Simulation summary

[r2SCAN molecular dynamics] hydroxylated monoclinic HfO2(-111) surface (terminal OH 2.3 nm⁻², bridging OH 2.3 nm⁻²) after OH-to-F substitution of 3.1 nm⁻², recoil ejection of HfF2 from the surface, single trajectory, E_recoil = 17.37 eV, HfF2 with its bridging ligands kicked collectively along the outward normal, 5 Hf–O + 1 F–Hf bonds to the surface, Hf depth 1.85 Å below the top atom, cell area 1.31 nm², 0 K, leaving fragment = kicked atoms + ligands still attached − any lost (remark: may be off, as the trajectory didn't conserve energy well): largest surface-ward force on the departing fragment = 7.52 eV/Å, upward displacement of the departing fragment at the peak retarding force = 2.32 Å